DFT results

Crystal & Symmetry & System & lab value & Functional & Result \\
\hline
ordered Ge$_{0.125}$Si$_{0.875}$ & Cm & (010) plane strained biaxially by +1.6% & - & Tersoff (force field) & energy relative to the unstrained cell 6.159 meV/atom; mean in-plane stress, positive in tension 2.976 GPa \\
MgHf2N & C2/m & - & - & PET-OMat-S (machine-learned potential) & shear modulus (Hill average) 65.55 GPa; Young's modulus (Hill average) 163.4 GPa; Poisson's ratio (Hill average) 0.247; longitudinal speed of sound in a polycrystal 4.527 km/s; transverse speed of sound in a polycrystal 2.625 km/s; elastic Debye temperature 335.7 K \\
Ta$_{4}$Pt$_{5}$Pd & P4/mmm & +4.5% strain along the [100] axis, no transverse cell relaxation & - & DFT-PBEsol & density of states within about 0.2 eV of the Fermi level 0.742 states/eV per atom; uniaxial stress, positive in tension 14.80 GPa \\
Fe$_{6}$CoSi & P4/mmm & - & - & DFT-r2SCAN & density of states within about 0.2 eV of the Fermi level 0.670 states/eV per atom; spin polarisation near the Fermi level -48.32 %; largest spin moment on one atom 2.551 μB \\
Nb$_{8}$AlCo$_{3}$Mo$_{4}$ & Pm-3m & - & - & BEEF-vdW & density of states within about 0.4 eV of the Fermi level 0.795 states/eV per atom; spin polarisation near the Fermi level 14.59 %; largest spin moment on one atom 1.015 μB \\
BaSrSbCl & R3m & - & - & DFT-PBEsol & lowest optical phonon at the zone centre (negative if imaginary) 75.93 cm⁻¹ \\
TiNiSi-type MnCoSi & - & uniaxial [010] strain of +1% & - & TM & net moment 1.25 μB per atom \\
PbCdF$_{4}$ & P4/mmm & at p = 15 GPa & - & PBEsol+D3(BJ) & calculated band gap 2.97 eV \\
Cs$_{2}$UO$_{4}$ & I4/mmm & - & formation enthalpy = -1927.1 kJ/mol, or -2.8533 eV/atom (powder, 298.15 K, from sulphate cycle, solution calorimetry) & r2SCAN+D4 & energy of formation -2.86 eV per atom \\
LaNiGe & P63/mmc & - & - & DFT-r2SCAN & density 7.051 g/cm³; mean distance to the nearest neighbour 2.662 Å; lattice constant a 4.134 Å; lattice constant c 8.599 Å; mean distance from the Ni site to its 3 nearest neighbours 2.387 Å \\
MoW3S7Se & P3m1 & - & - & rev-vdW-DF2 & volume 18.3 Å³ per atom \\
Cd$_{3}$MgS$_{2}$Se$_{2}$ & Cmmm & uniaxial [010] strain of +1% & - & MACE-MPA-0 (machine-learned potential) & volume 21.8 Å³ per atom \\
CoCu$_{5}$ & P4/mmm & - & - & DFT-PBEsol & density 9.309 g/cm³; mean distance to the nearest neighbour 2.488 Å; lattice constant a 2.488 Å; lattice constant c 10.85 Å; mean distance from the Cu site to its 12 nearest neighbours 2.513 Å \\
CrRh$_{4}$ & I4/m & -3% (001) biaxial strain, out-of-plane dimension fixed & - & DFT-r2SCAN & net moment 0.35 μB per atom \\
CSe$_{2}$ & Pa-3 & - & - & DFT-HSE06 & calculated band gap 0.00 eV \\
SrZn$_{2}$Te$_{3}$ & P-3m1 & - & - & PET-OMat-S (machine-learned potential) & energy of formation -0.60 eV per atom \\